First-principles data

We ran r2SCAN on a neutral vanadium vacancy defect (site 5 of 7) in Cr3V13 (space group Amm2, No. 38) (32-atom cell) and found that its mean outward shift of the defect site's first shell of neighbours is -0.032 Å and its largest shift of a host atom is 0.181 Å.
We ran r2SCAN on a neutral Al-on-Zn antisite in Ti2ZnAl (space group P4/mmm) (32-atom cell) and found that its mean outward shift of the defect site's first shell of neighbours is 0.004 Å and its largest shift of a host atom is 0.015 Å.